Simulation summary

* an O vacancy near the interface of HfO2/SiO2 on Si(001), 0.3 Å into the Si from interface 1, the upper (001) face of Si against SiO2, total charge 0, reaction: Si-Si + HF → Si-F + H-Si: r²SCAN (remark: one path at one site in one model; not checked against measurements) Ea,fwd 1.17 eV, energy of the transition state relative to the final state 1.67 eV, total-energy change from initial to final state -0.50 eV
* Si dangling bond (Si_2Ge≡Si•) near the interface between nitrided SiO₂ and Si₀.₇₅Ge₀.₂₅(110) strained to the Si lattice, 0.9 Å into the Si0.75Ge0.25 from interface 2, total charge 0, reaction: Si• + H2 → Si-H + H: r2SCAN+rVV10 (remark: one path at one site in one model; the released atom ends up bonded, not free; the same calculation in HSE06 missed its lab check) Ea,fwd 0.91 eV, energy of the transition state relative to the final state 0.57 eV, total-energy change from initial to final state 0.34 eV
* intact Si–Si bond close to the SiO₂/Si(001) interface, 0.2 Å into the amorphous SiO2 from interface 2, total charge 0, reaction: Si-Si + HF → Si-F + H-Si: RPBE (remark: one path at one site in one model; not checked against measurements) Ea,fwd 0.78 eV, energy of the transition state relative to the final state 1.90 eV, total-energy change from initial to final state -1.12 eV
* a Si dangling bond (backed by two C and one N) near the interface of nitrided SiO2 on 4H-SiC(11-20), 0.6 Å into the 4H-SiC from interface 1, total charge 0, reaction: Si-H + NH3 → Si-NH2 + H2: HISS (remark: one path at one site in one model; a lower spin state wasn't relaxed; not checked against measurements) Ea,fwd 4.14 eV, energy of the transition state relative to the final state 4.77 eV
* oxygen vacancy near the Si₄O₅N₂/Si(001) interface, 4.7 Å into the amorphous Si4O5N2 from interface 1, total charge 0, reaction: among the atoms of Si-Si + a free H atom, a step that forms Si-H: LC-ωPBE (remark: one path at one site in one model; a more direct path may be much lower; the start was held apart, and is no minimum; a doubtful saddle; no saddle lies above both ends; not checked against measurements) Ea,fwd 0.00 eV
* host-network oxygen near the interface of a-InGaZnO₄ covered by a-SiO₂, 1.6 Å into the amorphous SiO2 from interface 1, total charge +1, reaction: O-H → H on another O, sought towards the channel's middle: HSE (remark: one path at one site in one model; not checked against measurements) Ea,fwd 0.17 eV, energy of the transition state relative to the final state 0.53 eV, total-energy change from initial to final state -0.37 eV
* near-interface O vacancy in HfO₂/SiO₂/strained Si₀.₇₅Ge₀.₂₅(001) (in-plane lattice constant of Si), 0.7 Å into the amorphous SiO2 from interface 1, the upper (001) face of Si0.75Ge0.25 against SiO2, total charge +1, reaction: among the atoms of Si-H-Si, a step that breaks Si-H and forms Si-Si and O-H: HISS (remark: one path at one site in one model; a more direct path may be much lower; not checked against measurements) Ea,fwd 2.51 eV
* threefold-coordinated Si atom with one dangling bond and three Si neighbours, near the interface between HfO₂ and Si(001), 0.7 Å into the Si from interface 2, the lower (001) face of Si against HfO2, total charge 0, reaction: Si• + NH3 → Si-NH2 + H: HISS (remark: one path at one site in one model; the released atom ends up bonded, not free; more than one step, with one saddle converged; not checked against measurements) Ea,fwd 1.14 eV, energy of the transition state relative to the final state 1.20 eV
* S vacancy near the interface of amorphous SiO₂ on single-layer MoS₂, 1.5 Å into the monolayer MoS2 from interface 1, total charge 0, reaction: the S vacancy + H2 → 2 H on its cations: r2SCAN+rVV10 (remark: one path at one site in one model; a lower spin state wasn't relaxed; not checked against measurements) Ea,fwd 0.77 eV, energy of the transition state relative to the final state 0.94 eV